First-principles data

Crystal, Space group, System, Functional, Calculated smallest direct gap [eV]
cubic Pb₂TiSnO₆, Fm-3m, -, GGA-PBEsol, 2.572
ScNbCo2Bi2, R3m, -, GGA-PBE, 1.150
orthorhombic GeSiO₄, P2₁2₁2, +2.4% equibiaxial strain in (100), HSE06@PBE, 4.505
tetragonal Mg₄SnSiO₈, I-4, -, LDA+U, 2.743